Computed values

We ran MACE-MPA-0 (machine-learned potential) on a Ti4CrAlC2(11-20) slab (space group P-6m2) (7.5 Å film) and found that its surface energy σ is 1.99 J/m².